According to RPBE, an O vacancy near the interface of SiO2 on the polar faces of 4H-SiC (3.1 Å into the amorphous SiO2 from interface 1, the Si face, (0001), of 4H-SiC against SiO2, total charge 0, reaction: Si-Si + NH3 → Si-NH2 + H-Si) (remark: one path at one site in one model; the bonds that change differ from those named; an end point may not be fully relaxed; the reactants have a lower arrangement; not checked against measurements) has an E$_{IS}$ − E(site⁰) − E(NH$_3$, gas) of 1.49 eV.